First-principles data

Formula & Space group & System & Functional & Remark & Result \\
\hline
reaction Ru(C6H6)(chd)* → Ru(cyclo[CH2CHCHCHCHCH])(C6H6)* + H* on Ru(10-15) precovered with 5.9 NH per nm² & - & 1.69 nm² cell, chd: 1,3-cyclohexadiene & optB88-vdW//rev-vdW-DF2 & the same calculation in rev-vdW-DF2 missed its lab check on clean surfaces' barriers; the barrier may be far too high, as the path may not begin at the reactant's lowest pose; the layer rearranges into a higher form than its reference, and a lower one may exist; the search may have missed a lower arrangement of the layer; DFT didn't follow the whole path & apparent activation barrier, referenced to the gas-phase reactant -1.04 eV \\
gaseous ZnH(hmds) & - & name: (bis(trimethylsilyl)amido)hydridozinc & G0W0@ωB97X-D3(BJ)//ωB97X-D3(BJ) & not checked against measurements & vertical ionization energy from occupied level 2 (counted from the HOMO, degenerate levels as one) 10.1 eV; vertical ionization energy from occupied level 3 (counted from the HOMO, degenerate levels as one) 10.7 eV; vertical ionization energy from occupied level 4 (counted from the HOMO, degenerate levels as one) 11.4 eV; vertical ionization energy from occupied level 5 (counted from the HOMO, degenerate levels as one) 11.5 eV; vertical ionization energy from occupied level 6 (counted from the HOMO, degenerate levels as one) 11.7 eV; vertical ionization energy from occupied level 7 (counted from the HOMO, degenerate levels as one) 12.3 eV \\
Cu diffusion along the coincidence interface of Ru(0001) with bcc Ta(110) & - & 6:5 coincidence cell, rotation angle 19.5°, Ta strained by 0.2% and -1.8% & r²SCAN & this method missed its lab check; an idealized interface; metastable, as the host can rebuild around the defect & activation energy for migration of the Cu–vacancy pair on Ru sites along [2-1-10] 1.77 eV; activation energy for migration of the Cu–vacancy pair on Ru sites along [01-10] 1.77 eV; Em^[2-1-10] (Cu interstitial/interstitialcy) 1.14 eV \\
N_O-H complex near the a-HfO2/a-In2O3 interface & - & 0.6 Å deep in a-In2O3, measured from interface 1 & HSE & one site in one model; the passivant doesn't stay bonded at the defect; its depth differs with its charge; this method missed its lab check & 14N isotropic hyperfine interaction at the main spin-bearing atom, charge state +1 30.1 MHz \\
a-In–Ga–Zn–O with cation ratio In:Ga:Zn = 3:2:1 & - & O atom (bonded to 3 In and 1 Zn at 2.02 to 2.34 Å), pristine structure from quench run 6 & r2SCAN with semicore states & such values missed their lab check; a learned potential made the glass & C_Q(¹⁷O) 2.91 MHz \\
monoclinic O2Zr & P2_1/c & pair made of a Ti substitutional on Zr and a vacancy on the O sublattice, +1 charge state, spin-1/2, at the O site with 3 Zr neighbors at an average distance of 2.09 Å, near-C1 symmetry & r2SCAN on HSE06 geometries & - & N↑ − N↓ summed over all O atoms 0.12 electrons; N↑ − N↓ summed over all Ti atoms 0.81 electrons; N↑ − N↓ summed over all Zr atoms 0.07 electrons \\
monoclinic HfO2 & P2_1/c & pair made of a Sn substitutional on Hf and a Ti substitutional on Hf, charge +1, spin 1/2, about C1 symmetry, nucleus: Hf with 7 O at 2.03 to 2.23 Å, 2.23 Å from the atom with the most spin & r2SCAN on HSE06 geometries & hardly checked against measurements for such a metal; the isotropic part lacks core polarization & ¹⁷⁷Hf isotropic hyperfine parameter a_iso -13.7 MHz; ¹⁷⁷Hf anisotropic hyperfine parameter b (A∥ = a + 2b) -0.53 MHz \\
OH-terminated α-quartz SiO2(0001) (geminal silanols, 9.7 OH/nm²) & - & etch step (*O)2SiF(OH) + HF(g) + H2O(g) → (*O)2SiF2 + H2O(g) + H2O(g) (HF replacing OH, with H2O as the proton's relay), in-plane cell area of 1.44 nm² & transition-state theory on rev-vdW-DF2//r2SCAN+rVV10 & r2SCAN+rVV10 missed its lab check on barriers; the products lie above the transition state & decadic logarithm of the barrier-crossing rate constant in s⁻¹ from the adsorbed state at 25 °C -1.5; decadic logarithm of the barrier-crossing rate constant in s⁻¹ from the adsorbed state at 250 °C 4.5; decadic logarithm of the barrier-crossing rate constant in s⁻¹ from the adsorbed state at 600 °C 7.6 \\
α-Al2O3(0001) hydroxylated to 15.3 bridging OH/nm² & - & reaction O-H* + TaF5 → O-TaF4* + HF (first ligand exchange), simulation cell of area 1.37 nm² & HSE06-D3(BJ)//r2SCAN+rVV10 & - & post-reaction slab LUMO (vs. vacuum, any volatile product removed) -1.45 eV \\
vapor-phase ligand metathesis of TaCl5 with Ga(CH3)3 giving Ta(CH3)Cl4 and Ga(CH3)2Cl & - & - & transition-state theory with Eckart tunneling on PBE0-D3(BJ)//ωB97X-D3(BJ) & not checked against measurements; overstated, as the saddle lies below the reactants & log10 rate constant (cm3 molecule-1 s-1, 100 °C, high-P limit) -12.4; log10 rate constant (cm3 molecule-1 s-1, 200 °C, high-P limit) -12.8; log10 rate constant (cm3 molecule-1 s-1, 300 °C, high-P limit) -13.1; log10 rate constant (cm3 molecule-1 s-1, 400 °C, high-P limit) -13.3 \\
Si-terminated IrSi(011) slab with Nb substituted at one Si site 4.5 Å below the surface & - & crystal axes b, a, c in order of increasing length & rev-vdW-DF2 & a whole plane shifted sideways, so it may depend on the slab's size & height of the niobium atom over the uppermost atoms of the pristine surface -4.52 angstrom; shift of Nb from its lattice site 0.61 angstrom; distance between Nb and the closest Ir atom 2.47 angstrom; distance between Nb and the closest Si atom 2.90 angstrom; Bader charge on Nb 1.46 e; maximum displacement of the host atoms 0.65 angstrom \\
4H-CSi & - & pair made of a B substitutional on Si and a Sc substitutional on Si, 4H polytype, charge -1, Cs symmetry, atom: the defect's B, with 4 C as neighbours & r²SCAN & - & single-atom spring constant k_max along the stiffest direction with all other atoms clamped 17.4 eV/Å²; middle eigenvalue of the on-site force-constant matrix with all other atoms held fixed 15.4 eV/Å²; on-site IFC (softest axis, other atoms fixed) 9.62 eV/Å² \\
CH2C(O)CHCO* → CHC(O)CHCO* + H* on Rh(100) & - & - & r2SCAN+rVV10//rev-vdW-DF2 & the same calculation in rev-vdW-DF2 missed its lab check & activation energy from the adsorbed reactant 1.02 eV \\
gas-phase reaction TaCl3I2 + HI → TaCl2I3 + HCl & - & - & ωB97X-D3(BJ) & - & S(products) − S(reactants) at 298 K and 1 bar -12.8 J/(mol K); zero-point vibrational energy contribution to the heat of reaction 1.9 kJ/mol \\
uncovered MgO (100) crystal face & - & etch step CCl4(g) → CCl3 (on 2 Mg) + Cl (on 2 Mg), where the CCl3 is held only through its Cl, with no bond from its C to the surface (CCl4 breaking its C-Cl bond), in-plane cell area of 1.41 nm² & r2SCAN+rVV10 & the saddle may be that of another motion & zero-point energy term ΔZPE in the reaction barrier from the adsorbed state -0.07 eV; ZPE(TS) − ZPE(separated reactants) -0.05 eV \\
Si2Cl6 on hydroxylated β-Ga2O3(010) with 5.8 μ1-OH and 5.8 bridging OH per nm² & - & non-dissociative adsorption, θ = 0.73 nm⁻² & ωB97M-V//r2SCAN+rVV10 & not checked against measurements; partly dissociated, with a bond stretched by over 18%; at best metastable, as a reacted form is lower in r2SCAN+rVV10; a bond of the surface opens & electronic adsorption energy ΔE_ads, exothermic negative -1.28 eV \\
the aqueous cleavage of the Si-O bond of Si(CH3)F2-OSiH3 (a cluster model of a low-k organosilicate) by HF2⁻ & - & 3 further explicit waters, etchant at 1 mol/L, associative path & ωB97M-V/C-PCM//B3LYP-D4 & this method missed its lab check; the vibrations don't confirm a saddle & Gibbs free energy of activation ΔG‡ at 25 °C for the greatest climb from the reactants or any previously reached minimum 57.4 kJ/mol; log10 of the Eyring rate constant per bond (s⁻¹) at 25 °C and 1 M etchant 2.7 \\
gaseous Zr(OH)3 & - & name: trihydroxozirconium & binary-encounter-Bethe (BEB) theory on G0W0 levels//ωB97X-D3(BJ) & not checked against measurements & total electron-impact ionization cross section at 50 eV 10.7 Å²; total electron-impact ionization cross section at 70 eV 11.5 Å²; total electron-impact ionization cross section at 100 eV 11.5 Å²; total electron-impact ionization cross section at 200 eV 9.50 Å²; total electron-impact ionization cross section at 500 eV 5.79 Å²; total electron-impact ionization cross section at 1000 eV 3.56 Å² \\
zinc blende GaP & - & Sn_{i} diffusion, path: the lowest for long-range travel, charge +2 & r²SCAN & a rival form or path lies close; not checked against measurements & lowest eigenvalue of the saddle-point elastic dipole tensor relative to the orientation-averaged ground state (positive for lattice expansion) -3.6 eV; intermediate principal value of the saddle-point elastic dipole tensor relative to the orientation-averaged ground state (positive = expansive) 0.1 eV; largest principal value of the saddle-point elastic dipole tensor relative to the orientationally averaged ground-state dipole tensor (positive for lattice expansion) 2.6 eV \\
gas-phase dissociative ionization e⁻ + Co(CO)(NO)(PMe3) → Co(CO)(NO)⁺ + PMe3 + 2 e⁻ & - & - & B2GP-PLYP-D3(BJ)//ωB97X-D3(BJ) & not checked against measurements & thermochemical threshold at 0 K 8.97 eV \\
bare amorphous InGaZnO4 & - & one impact of a neutral 25 eV Cl atom, 0 K slab, normal-incidence trajectory whose line lies 0.86 Å from O 2.0 Å under the top and 1.02 Å from Zn 2.0 Å under the top & RPBE on r2SCAN geometries & not checked against measurements; one trajectory, not a mean; a learned potential made the glass & permanent energy change from the Cl impact (relaxed slab with the Cl and any ejected species at rest, vs. untouched slab and free projectile) 2.54 eV \\
bixbyite Dy2O3 & - & Co substitutional on Dy, lattice site of multiplicity 8 and Wyckoff letter a, bonded to 6 O, bond lengths averaging 2.28 Å & DD-RSH-CAM & this charge state isn't settled & nearest-neighbour distance dNN of Co (neighbour: O), charge +4 1.84 angstrom; off-centre displacement of the Co atom at charge +4 0.49 angstrom \\
Si(100)-(2×1), with one H on each dimer atom & - & etch step H2O2(g) → H2O (near the surface, with no covalent bond to it) + O (on the site's neighbour Si and a further Si), with the surface's Si-Si parted (the first reaction of H2O2 near the C-Si back bond of (*Si)2(*SiH)CH; C in place of the reacting Si atom), 1.18 nm² cell & HSE06-D3(BJ)//r2SCAN+rVV10 with a ωB97M-V cluster correction & r2SCAN+rVV10 missed its lab check on barriers; another bond may react more easily & activation barrier relative to the adsorbed reactants 1.02 eV; saddle-point energy relative to the separated-reactant asymptote 0.66 eV; backward activation energy Ea,b 6.42 eV; overall energy barrier (largest rise from any state to a later one) 1.02 eV \\
amorphous SiBCN with 8 at.% H (Si28B24N54C8H10 model) & - & reaction Si-C + CH3OH → Si-OCH3 + H-C of one molecule with one Si-C bond, single typical site: bond length 1.9 Å, Si under attack with 3 N and 1 C neighbors, departing C with 2 B and 2 Si neighbors and angles to the bond of 99°, 107° and 119° & rev-vdW-DF2 on r2SCAN+rVV10 geometries & barely checked against measurements; the glass is a bond-switching model; other bonds change too; this glass's gap and easiest reactions may be those of defects; probably about 0.2 eV too low, to judge by coupled cluster on molecules; the highest of 2 saddles; includes the molecule's move from another atom, where it may react more easily & barrier height from the molecule's lowest-energy configuration adjacent to the bond 6.98 eV \\
SnO2 in non-crystalline form & - & reaction Sn-O + HBr → Sn-Br + H-O of one molecule with one Sn-O bond, representative scissile bond of 2.05 Å, attacked Sn center 6-fold coordinated by O, departing O 3-fold by Sn, angled 102° and 130° from that bond & transition-state theory on r2SCAN+rVV10 & not checked against measurements; a learned potential made the glass; other bonds change too; no tunnelling or back reaction & log10(A/s⁻¹) at 25 °C (ZPE term included in A) 13.4; log10(A/s⁻¹) at 400 °C (ZPE term included in A) 13.3; log10(A/s⁻¹) at 900 °C (ZPE term included in A) 13.2 \\
amorphous Ga-Zn-O with Ga:Zn = 2:1 & - & O atom (bonded to 2 Ga and 1 Zn; 3.92 Å from the defect) at interstitial H (charge -1; as H on metal; nearest metals Zn at 1.7 Å, Zn at 1.7 Å, Ga at 2.5 Å, Ga at 3.1 Å and Ga at 3.3 Å) & LAK on r2SCAN geometries & such values missed their lab check; a learned potential made the glass; usually not the lowest form at this charge; includes a lasting rearrangement of the glass & C_Q(¹⁷O) 5.17 MHz \\
a-In–Ga–Zn–O with cation ratio In:Ga:Zn = 3:1:1 & - & O atom (neighbours In at 2.15 Å (which has 5 O), In at 2.17 Å (5 O), In at 2.27 Å (6 O), In at 2.38 Å (6 O); 2.65 Å from the defect) at an O vacancy (charge +2; the missing O was bonded to 4 In; nearest metals In at 2.2 Å, In at 2.4 Å, In at 2.5 Å, In at 2.8 Å and Zn at 3.3 Å), spectral broadening 1 eV, measured ZnO peak used as the energy calibration standard & r2SCAN with a full core hole & such values missed their lab check; a learned potential made the glass; includes a lasting rearrangement of the glass & onset energy of the oxygen K-edge NEXAFS spectrum at the 0.25 Mb level 531.47 eV; centroid energy of the O K-edge absorption spectrum between 528 and 548 eV 537.80 eV; O K-edge XANES peak energy (peak 1 of 3) 533.4 eV; O K-edge XAS peak position (peak 2 of 3) 536.9 eV; O K-edge absorption peak energy (3rd of 3 peaks) 538.6 eV \\
Mo(211) + 4.1 Br/nm² (adsorbed on the bare surface) & - & cell area 0.97 nm² & r2SCAN+rVV10 & from a provisional projection; r2SCAN+rVV10's magnetism here may be an artefact & mean ICOHP per Br–Mo bond, added Br with 2 Mo neighbours -2.58 eV; ICOBI_avg (Br–Mo) for added Br with 2 Br–Mo bonds 0.42 \\
Al2O3 on a 4H-SiC(0001) substrate & - & O atom (bonded to 3 Al at 1.79 to 1.96 Å; 4.8 Å from the defect's centre; 4.0 Å into the amorphous Al2O3 from the interface at the C face (000-1) of 4H-SiC) at an O vacancy (charge -2; 1.8 Å into the amorphous Al2O3 from the interface at the C face (000-1) of 4H-SiC) in a stack & HSE06 ΔSCF & atoms' shifts narrowly missed their lab check; one small model of the interface & oxygen 1s binding energy minus its average over the interior of the amorphous Al2O3 lacking the defect -0.63 eV \\
bare C54-TiSi2(001) & - & N atom (bonded to 2 C and Zr, and to Ti of the surface; one of 3 alike) of intact adsorbed ZrCp(NMe2)3, coverage 0.64 per nm² & r2SCAN ΔSCF on r2SCAN+rVV10 geometries & not checked against measurements; the thin slab distorts; the surface is metastable, as it has a lower form; at best metastable, as a reacted form is lower & core-level N 1s binding-energy shift (relative to N bonded to 2 C and Zr in gaseous ZrCp(NMe2)3, a mean over 3 such atoms, after adding the adsorbate-free surface's work function) -0.23 eV; initial-state part of the N 1s shift (relative to N bonded to 2 C and Zr in gaseous ZrCp(NMe2)3, a mean over 3 such atoms, after adding the adsorbate-free surface's work function) 1.75 eV; final-state (screening) part of the N 1s shift (relative to N bonded to 2 C and Zr in gaseous ZrCp(NMe2)3, a mean over 3 such atoms, after adding the adsorbate-free surface's work function) -1.98 eV \\
Al2O3 (amorphous) on Ga2O3(-201) (β phase) & - & added F atom (bonded to 2 Al at 1.78 to 1.79 Å with an angle of 152°; 1.2 Å into the amorphous Al2O3 from the interface) at an O vacancy with added 2 F (charge 0; 0.9 Å into the amorphous Al2O3 from the interface) in a stack & PBEsol ΔSCF on HSE06 geometries & atoms' shifts narrowly missed their lab check; one small model of the interface; the glass has partly ordered & core-level F 1s binding energy (from the valence band maximum of β-Ga2O3, calibrated to one measured line) 684.15 eV \\
diffusion of the pair of substitutional In and a vacancy on Al sites along the Σ5 (210)[001] symmetric tilt grain boundary in L12 Al3Sc & - & - & GGA-PBEsol & not checked against measurements & E_seg relative to the same defect in bulk Al3Sc (negative = bound) -1.25 eV \\